Q: What does transition-state theory on ωB97M-V//PBE0-D3(BJ) give for the gas-phase reaction Sb(OMe)3 + H2O → Sb(OH)(OMe)2 + MeOH (remark: not checked against measurements; the barrier from the reactants' complex may be much higher)?
A: The log10 of the reaction frequency per molecule (s⁻¹) in 100 Pa of co-reactant at 200 °C is -2.5, the log10 of the reaction frequency per molecule (s⁻¹) in 100 Pa of co-reactant at 300 °C is -1.7 and the log10 of the reaction frequency per molecule (s⁻¹) in 100 Pa of co-reactant at 400 °C is -1.2.

Task: estimate the transition-state theory on ωB97M(2)//ωB97M-V result for the gas-phase reaction Se(OiPr)2 + NH3 → Se(NH2)(OiPr) + iPrOH (remark: not checked against measurements; the barrier from the reactants' complex may be much higher).
Answer: log10 of the reaction frequency per molecule (s⁻¹) in 100 Pa of co-reactant at 200 °C -14.0, log10 of the reaction frequency per molecule (s⁻¹) in 100 Pa of co-reactant at 300 °C -11.1 and log10 of the reaction frequency per molecule (s⁻¹) in 100 Pa of co-reactant at 400 °C -9.1